Calculated properties

Formula  Theory  Remark  Result
S/AlN(10-10) (single adatom, bare surface)  r²SCAN+rVV10  -  minimum adatom–Al distance at the TS of the lowest-barrier hop 2.25 Å; h_TS of the easiest hop (zero at the clean surface's outermost atom) 1.88 Å; atoms-in-molecules (AIM) charge at the saddle point of the minimum-barrier hop -0.82 e; adatom local spin magnetic moment, magnitude, by Hirshfeld analysis at the saddle of the minimum-barrier hop 0.46 μB
single Cu adatom on the Al_0.75Zr_0.25 top layer of Al(111)  r²SCAN+rVV10  the adatom is metastable, as it's lower once it enters or rearranges the surface; the added element's arrangement is assumed  shortest distance to an Al atom at the most stable adsorption site 2.36 Å; h_ad at the global-minimum site (zero at the clean surface's outermost atom) 1.48 Å; absolute Hirshfeld spin moment of the adatom at its most stable site 0.00 μB